Computed values

HSEsol run on Ti6MoCu (I4/mmm), neutral Cu vacancy, 32-atom cell finished: average DOS within approximately ±0.4 eV of the Fermi level = 0.929 states/eV per atom
r2SCAN run on AgCu4In (F-43m), neutral indium vacancy, 24-atom cell finished: average DOS within approximately ±0.4 eV of the Fermi level = 0.328 states/eV per atom
r2SCAN+SOC run on MgHfRhGa (F-43m) finished: average DOS within approximately ±0.4 eV of the Fermi level = 0.423 states/eV per atom
BLYP run on Ta3Ni (Pm-3n), gold incorporated on the nickel sublattice, 1 in 8 finished: average DOS within approximately ±0.4 eV of the Fermi level = 1.046 states/eV per atom
r2SCAN run on SrMg2Ag9 (R-3m), neutral magnesium vacancy, 48-atom cell finished: average DOS within approximately ±0.4 eV of the Fermi level = 0.320 states/eV per atom
PBEsol run on Ca3LaZn8 (P3), neutral calcium vacancy (next to 3 Ca, 1 La and 12 Zn), 36-atom cell finished: average DOS within approximately ±0.4 eV of the Fermi level = 0.504 states/eV per atom
HSE06 run on RuNi2Pt2Pd (I-4m2) (remark: doubtful: the cells may be in different spin or electronic states, so their differences needn't come from the stated change) finished: average DOS within approximately ±0.4 eV of the Fermi level = 0.549 states/eV per atom
SOGGA run on MnAgCuAl (F-43m) (remark: doubtful) finished: average DOS within approximately ±0.4 eV of the Fermi level = 0.348 states/eV per atom, spin polarization around the Fermi energy = -21.77 %
HSE06 run on D024 TiPd3 (P63/mmc), W substituting for Pd (site 2 of 2), 1 in 36 finished: average DOS within approximately ±0.4 eV of the Fermi level = 0.267 states/eV per atom
HSE03 run on Sc2IrAl (Fm-3m) finished: average DOS within approximately ±0.4 eV of the Fermi level = 0.302 states/eV per atom
BEEF-vdW run on Hf2Nb3TiC6 (C2/m) finished: average DOS within approximately ±0.4 eV of the Fermi level = 0.315 states/eV per atom
rVV10 run on NbCuSe2 (P63mc) finished: average DOS within approximately ±0.4 eV of the Fermi level = 0.111 states/eV per atom